DFT results

[r²SCAN+U] FeO6PdSr2 (No. 14): magnetic moment = 0.00 μB/atom
[r²SCAN with independent particles and HSE06's gap] AlCa2NbO6 (No. 14): Abbe number = 31.0, spread of the onset of absorption between polarisations = 0.02 eV, electronic permittivity by independent particles = 4.13, limiting solar efficiency of a film 500 nm thick = 0.0 %, absorption coefficient at 589 nm = 0.00 per μm
[r²SCAN+rVV10] Fe2Zn (P-3m1), (11-20) surface: work function = 4.77 eV
[phonons at Γ and the response to a field (r²SCAN)] GaInO4Zn (No. 160): static permittivity, as AMSET was given it = 10.7, polar phonon's effective energy = 69 meV
[r²SCAN] Mg2PaRh3 (No. 65): volume = 16.9 Å³/atom
[r²SCAN] V3Zn (No. 223): shear modulus = 64 GPa, Young's modulus = 166 GPa
[G₀W₀@r²SCAN] Sr2Ca2Bi2O (I4/mmm): complexity factor of the holes by G0W0 = 1.4, hole mass by G0W0, in the lightest direction = 0.19 mₑ, hole mass by G0W0, in the heaviest direction = 1.45 mₑ, assured complexity factor of the holes by G0W0 = 1.4, assured density-of-states mass of the holes by G0W0 = 0.34 mₑ
[DD-RSH-CAM with spin-orbit coupling] chalcopyrite As2GeZn: computed band gap = 1.09 eV [observed: band gap = 1.16 eV (chalcopyrite)]
[HSE06, on the structure from r²SCAN+rVV10, of the electrons alone, at long wavelengths] YScSe3 (Pnma): birefringence in HSE06 = 0.091, refractive index in HSE06 = 2.817
[HSE06] S3ScY (No. 62): computed band gap = 2.76 eV
[r²SCAN+rVV10] Ba4GaZn3 (No. 25): volume = 33.7 Å³/atom
[Boltzmann equation in r²SCAN+rVV10] CdBr (R-3m), temperature: 300 (remark: relaxed again to a c axis 8% shorter than its try's): mean lattice thermal conductivity in r2SCAN at 300 K = 1.28 W/(m K), lattice thermal conductivity in its worst direction at 300 K by the Boltzmann equation in r2SCAN = 0.65 W/(m K), ratio of the best direction's lattice thermal conductivity to the worst's at 300 K by the Boltzmann equation in r2SCAN = 2.43, mean width of the phonons, as a share of their frequency, at 300 K by the Boltzmann equation in r2SCAN = 5.80 %, share of the lattice thermal conductivity that is tunnelling between modes at 300 K by the Boltzmann equation in r2SCAN = 5.00 %
[r²SCAN, with a core hole] Ti4GaC3 (P63/mmc), element: C: mean C 1s binding energy with a core hole = 281.61 eV, range of the C 1s binding energies over the sites = 0.07 eV
[r²SCAN, harmonic] Mg2O3Sc (No. 71): lowest optical phonon at Γ (negative if imaginary) by r2SCAN = 259 cm⁻¹, highest phonon at Γ without the LO shift by r2SCAN = 514 cm⁻¹, lowest phonon among the waves that double the cell (negative if imaginary) by r2SCAN = 170 cm⁻¹, most imaginary phonon (negative, or 0 if there is none) by r2SCAN = 0 cm⁻¹, top of the phonon spectrum by r2SCAN = 603 cm⁻¹, mean phonon frequency by r2SCAN = 359 cm⁻¹
[r²SCAN] BCaNNi (No. 129), (001) face, no spin: work function = 1.74 eV
[r²SCAN+rVV10] As2Cu2Sr (No. 139): ratio of the second-greatest to the greatest of the three principal plasma energies = 1, share of sunlight that a flat surface absorbs = 52 %, transmittance of daylight through a film 10 nm thick = 50 %, plasmonic quality −ε1/ε2 at 633 nm = 0.20, reflectance at 633 nm = 41 %, contrast of the reflectance between polarisations at 633 nm = 51 points